Calculated properties

DFT-r2SCAN gives Na₂H₂Te [C2/c, No. 15] an energy above hull of 23 meV/atom, a cohesive energy of 2.47 eV/atom, a density of 2.91 g/cm³ and a formation energy with spin-orbit coupling of -0.650 eV/atom.
DFT-r2SCAN gives LaY₂In [P4/mmm, No. 123] a colour CIELAB (L*) of 79, a colour CIELAB (a*) of 0.00, a colour CIELAB (b*) of -2 and a colour CIELAB (C*) of 2.
DFT-r2SCAN gives CaPt₅Si₂ [Immm, No. 71] a volume of 16.6 Å³/atom.
DFT-r2SCAN gives V₃FePt₁₂ [P4/mmm, No. 123] a field gradient Vzz (Fe) of 2.00 ×10²¹ V/m² and a field gradient's asymmetry (Fe) of 0.00.